First-principles data

trigonal Bi2Mn(TeO6)(SeO4)2 [P-31c] by HSE → computed band gap 3.10 eV
tetragonal Na2MgSbBr [P4/nmm] by optB86b-vdW → volume 27.6 Å³ per atom
orthorhombic Ta3Co3GaSiAs [C2221] by HSE → computed least direct gap 1.34 eV
rhombohedral K12Hg2AsTe5 [R-3m] by r2SCAN+rVV10 → density 3.26 g/cm³, energy above competing phases 12 meV/atom, cohesive energy 2.40 eV/atom
cubic Ca2As7I [P213], interstitial hydrogen (H_{i}) by the study of a defect (r2SCAN, against HSE06's band edges) → defect's formation energy in mid-gap, under the growth that favours it 1.50 eV, formation energy of interstitial H⁺ at the valence-band top 0.54 eV
orthorhombic Na2W2O7 (disodium ditungstate) [Cmce] by DD-r2SCANH with spin-orbit coupling → excess of the least direct gap over the band gap by DD-r2SCANH 0.01 eV
monoclinic Er2Ru2Sn [C2/c] by r²SCAN → bulk modulus 113 GPa
monoclinic Li2P2Se6 [C2/m] by r2SCAN+rVV10 → volume 24.6 Å³ per atom